We ran PET-MAD-S 1.6 (machine-learned potential) on a neutral interstitial F atom (F(i)) in Si11 Sn1 [C222] (24-atom cell, Sn-rich) and found that its defect formation energy is -1.9 eV.